Calculated properties

Formula & Space group & Case & Method & Calculated bandgap energy [eV] \\
\hline
ordered HgSe0.75Te0.25 & Cm & constrained to the Cd4Se3Te lattice & DFT (PBEsol) & 0.0 \\